First-principles data

4H-SiC, S$_{\mathrm{Si}}$, quasi-cubic Si site, spin moment 1 μB in charge state +1 and 0 μB in charge state 0 by r²SCAN (remark: the same atoms are lower as another defect) → mass-weighted displacement ΔQ between the charge states (+1/0) 0.87 amu^½ Å, largest displacement of an atom between the charge states (+1/0) 0.12 Å
monoclinic HfO2 in P21/c, P on O's site, on the O site with 4 Hf neighbours at a mean 2.20 Å, net spin 0 μB at charge +3 and 1 μB at charge +2, in a metastable form at charge +2 by HSE06 (remark: it has rearranged away from the named sites; one charge is never the lowest (negative U)) → mass-weighted displacement ΔQ between the charge states (+3/+2) 3.38 amu^½ Å, largest displacement of an atom between the charge states (+3/+2) 0.23 Å
α-Al2O3 in R-3c, Rh on Al's site, net spin 1 μB at charge -3 and 0 μB at charge -4 by HISS (remark: one charge is never the lowest (negative U); an unsure charge correction) → mass-weighted displacement ΔQ between the charge states (-3/-4) 4.99 amu^½ Å, largest displacement of an atom between the charge states (-3/-4) 0.43 Å
wurtzite ZnO in P63mc, vacancy of Zn, net spin 2 μB at charge 0 and 1 μB at charge -1 by HSE06 → mass-weighted displacement ΔQ between the charge states (0/-1) 2.44 amu^½ Å, largest displacement of an atom between the charge states (0/-1) 0.15 Å
Si, Fe$_{\mathrm{i}}$, overall spin moment 3 μB when the defect charge is +1, 2 μB when it is 0 by HISS (remark: this level is far from its measurements) → mass-weighted displacement ΔQ between the charge states (+1/0) 1.09 amu^½ Å, largest displacement of an atom between the charge states (+1/0) 0.11 Å
beta-Si$_{3}$N$_{4}$ in P6$_{3}$/m, hexagonal, Re$_{\mathrm{Si}}$, net magnetization 1 μB (q = -4), 2 μB (q = -5), metastable geometry for q = -4 by r²SCAN (remark: one charge is never the lowest (negative U); a lower electronic state was found; an unsure charge correction) → mass-weighted displacement ΔQ between the charge states (-4/-5) 1.63 amu^½ Å, largest displacement of an atom between the charge states (-4/-5) 0.15 Å
InGaZnO$_{4}$ (indium gallium zinc oxide) in P2/m, monoclinic, Ag$_{\mathrm{Ga}}$, cation-ordered structure, total magnetic moment 1 μB for q = +1 and 0 μB for q = 0 by DD-r2SCAN → mass-weighted displacement ΔQ between the charge states (+1/0) 4.41 amu^½ Å, largest displacement of an atom between the charge states (+1/0) 0.28 Å
GaN (gallium nitride), Ru$_{\mathrm{Ga}}$, net magnetization 1 μB (q = 0), 2 μB (q = -1), metastable geometry for q = -1 by HISS (remark: a lower electronic state was found) → mass-weighted displacement ΔQ between the charge states (0/-1) 1.40 amu^½ Å, largest displacement of an atom between the charge states (0/-1) 0.18 Å
monoclinic ZrO$_{2}$, V$_{\mathrm{O}}$, on O bonded to 4 Zr at 2.21 Å on average, magnetization 1 μB per cell at charge +1 and 0 μB per cell at charge 0, not the lowest-energy form at charge +1 by HISS → mass-weighted displacement ΔQ between the charge states (+1/0) 2.06 amu^½ Å, largest displacement of an atom between the charge states (+1/0) 0.10 Å
Ge, Fe$_{\mathrm{Ge}}$, net magnetization 2 μB (q = 0), 3 μB (q = -1), metastable geometry for q = -1 by HISS (remark: the spin is unsure; may be a broken-symmetry spin state) → mass-weighted displacement ΔQ between the charge states (0/-1) 2.06 amu^½ Å, largest displacement of an atom between the charge states (0/-1) 0.08 Å
α-quartz SiO2 in P3221, Pb on Si's site, net spin 0 μB at charge 0 and 1 μB at charge -1 by DD-r2SCAN → mass-weighted displacement ΔQ between the charge states (0/-1) 6.27 amu^½ Å, largest displacement of an atom between the charge states (0/-1) 0.65 Å
AlN (aluminum nitride), Be$_{\mathrm{Al}}$-V$_{\mathrm{Al}}$ complex, overall spin moment 2 μB when the defect charge is +2, 1 μB when it is +1 by HSE06 (remark: the same atoms are lower as another defect) → mass-weighted displacement ΔQ between the charge states (+2/+1) 1.15 amu^½ Å, largest displacement of an atom between the charge states (+2/+1) 0.12 Å
H_i near the Si$_{3}$N$_{4}$/Al$_{0.25}$Ga$_{0.75}$N interface, both polar faces of Al$_{0.25}$Ga$_{0.75}$N, 1.4 Å into the amorphous Si3N4 from interface 1, the metal face, (0001), of Al0.25Ga0.75N against Si3N4, bonded to 1 N at charge +1, bonded to 1 Si at charge -1 by HSE06 (remark: one site in one model; the defect moves or rebonds away from this site; this method missed its lab check; includes rebonding) → mass-weighted displacement ΔQ between the charge states (+1/-1) 7.1 amu^½ Å
InP (indium phosphide), V$_{\mathrm{P}}$, overall spin moment 0 μB when the defect charge is +3, 1 μB when it is +2 by HISS (remark: one charge is never the lowest (negative U)) → mass-weighted displacement ΔQ between the charge states (+3/+2) 6.45 amu^½ Å, largest displacement of an atom between the charge states (+3/+2) 0.30 Å
oxygen vacancy near the SiO$_{2}$/Si(110) interface, 2-coordinated site (all Si) in amorphous SiO$_{2}$, 0.6 Å away from interface 2 by HSE06 (remark: one site in one model; one charge is only metastable; this method missed its lab check; includes rebonding) → mass-weighted displacement ΔQ between the charge states (+1/0) 14.3 amu^½ Å
beta-Ga2O3 in C2/m, C on O's site, on the O site with 3 Ga neighbours at a mean 1.91 Å, net spin 0 μB at charge +4 and 1 μB at charge +3, in a metastable form at charge +4 by DD-r2SCAN (remark: it has rearranged away from the named sites; one charge is never the lowest (negative U); an unsure charge correction) → mass-weighted displacement ΔQ between the charge states (+4/+3) 3.02 amu^½ Å, largest displacement of an atom between the charge states (+4/+3) 0.20 Å
C in Fd$\bar{3}$m, cubic, Ga$_{\mathrm{C}}$, overall spin moment 2 μB when the defect charge is +1, 1 μB when it is 0 by HISS → mass-weighted displacement ΔQ between the charge states (+1/0) 0.63 amu^½ Å, largest displacement of an atom between the charge states (+1/0) 0.06 Å
an O vacancy near the interface of amorphous ZrO2 on amorphous Al2O3, 3.1 Å into the amorphous Al2O3 from interface 2, at a site bonded to 3 Al by HSE06 (remark: one site in one model; the defect moves or rebonds away from this site; not converged with the cell's size; a lower structure may be missing; this method missed its lab check; includes rebonding) → mass-weighted displacement ΔQ between the charge states (+2/0) 13.5 amu^½ Å
zinc blende Si$_{0.5}$Ge$_{0.5}$, Ga$_{\mathrm{Si}}$-V$_{\mathrm{Si}}$ complex, atomically ordered alloy, net magnetization 0 μB/cell (q = +1), 1 μB/cell (q = 0) by HISS (remark: the same atoms are lower as another defect) → mass-weighted displacement ΔQ between the charge states (+1/0) 2.53 amu^½ Å, largest displacement of an atom between the charge states (+1/0) 0.20 Å